| Compound | Symmetry | Theory | Electron density of states mass [m_e] | Effective density of conduction states at 300 K [per cm³] | Distance to the next conduction band [eV] | Hole mass [m_e] | Hole density of states mass [m_e] | Effective density of valence states at 300 K [per cm³] |
|---|---|---|---|---|---|---|---|---|
| Cu₃S₃SeV | R3m | r²SCAN | 4.4 | 2.3e+20 | 0.08 | 0.87 | 1.6 | 4.9e+19 |